Simulation summary

Compound, Space group, Case, Functional, Remark, "Defect–dislocation interaction energy at defect charge q = 0, with attraction counted as positive [eV]"
gallium arsenide (GaAs), F-43m, "Al_Ga at the As core of the 30° Shockley partial dislocation, Burgers vector 1/6⟨112⟩, line along ⟨110⟩, glide plane (111), core structure: glide set, with its core atoms paired along the line, one defect per 16.0 Å of line", HSE06 on r²SCAN geometries, "the same calculation in r2SCAN missed its lab check in Si; only the best place tried, as it's hardly bound or is repelled", 0.01